Computed values

Calculations on the (110) orthorhombic AlTi2O5 surface (space group No. 63) with DFT-r2SCAN yield a surface energy of 0.92 J/m2.
With r2SCAN+rVV10, we obtain for the (116) tetragonal ordered In0.5Al0.5Bi surface (space group No. 122) a surface energy of 0.55 J/m2.
Calculations on the (11-20) rhombohedral Mg3MoO6 surface (space group No. 148) with r2SCAN+rVV10 yield a surface energy of 1.22 J/m2.
Calculations on the (101) triclinic HoGa31O48 surface (space group No. 1) with DFT-r2SCAN yield a surface energy of 1.33 J/m2.
With r2SCAN+rVV10, we obtain for the (210) surface of CsCl-type YSb (space group Pm-3m) (remark: perhaps lowered by a distortion) a surface energy of 0.71 J/m2.
With DFT-r2SCAN, we obtain for the (211) tetragonal Nb2WB2 surface (space group No. 127) a surface energy of 3.41 J/m2.
With DFT-r2SCAN, we obtain for the (110) surface of Cs2HfO3 (space group Cmcm) a surface energy of 0.33 J/m2.
Calculations on the (221) tetragonal Nb3Sb2Te5 surface (space group No. 136) with DFT-r2SCAN (remark: may be polar) yield a surface energy of 0.90 J/m2.
With DFT-r2SCAN, we obtain for the (11-1) monoclinic CaCuGe2O6 surface (space group No. 15) a surface energy of 0.83 J/m2.
With DFT-r2SCAN, we obtain for the (2-1-13) rhombohedral Mn3FeSi4 surface (space group No. 146) a surface energy of 2.02 J/m2.
Calculations on the (201) monoclinic Ba17SrCr12S36 surface (space group No. 5) with DFT-r2SCAN (remark: may be polar) yield a surface energy of 0.69 J/m2.
Calculations on the (01-1) triclinic SmCuW2O8 surface (space group No. 2) with DFT-r2SCAN yield a surface energy of 0.57 J/m2.